Simulation summary

We ran r²SCAN on GaAl5P4As2 (space group Cm) and found that its volume is 21 Å³/atom.

When MoRuSi (space group P-6m2) is calculated with GGA-PBEsol, the volume is 14 Å³/atom.